crystal, space group, case, theory, remark, isotropic component of the aluminum-27 hyperfine interaction [MHz], b(²⁷Al) = (A_∥ − A_iso)/2 [MHz]
wurtzite AlN, P63mc, "Ge on Al's site next to Ge on Al's site, charge -1, spin 1/2, about Cs symmetry, nucleus: Al with 4 N at 1.82 to 1.90 Å, 4.42 Å from the atom with the most spin, mean of 2 alike", HSE06, this charge is never the stable one; the isotropic part lacks core polarization, 6.34, 0.18